formula	symmetry	system	functional	result
SnIn5Sb3Te	P1	(203)-oriented surface	DFT (r2SCAN)	surface energy 0.43 J/m2
TaK3S4	Pnma	-	hybrid DFT (HSE06)	calculated least direct gap 3.73 eV
GaAl2P3	P3m1	-	DFT (r2SCAN)	volume 20.5 Å³/atom
ZnLi2SiTe4	I-42m	-	the study of doping limits (r2SCAN+rVV10, against HSE06's band edges)	n-type doping limit below the conduction-band bottom 0.79 eV; p-type doping limit above the valence-band top 0.52 eV